Computed values

Ga4N3P (P3m1, trigonal) by rev-vdW-DF2 -> ΔHf -0.4 eV/atom
W5Pt (Cmmm, orthorhombic) by PET-OMat-S (machine-learned potential) -> ΔHf 0.1 eV/atom
V2Mo (I4/mmm) by OFR2 (remark: doubtful: it includes the strain energy of another functional's geometry) -> ΔHf -0.1 eV/atom
InSbCl6 (P312, trigonal) by r²SCAN+D3(BJ) -> ΔHf -1.2 eV/atom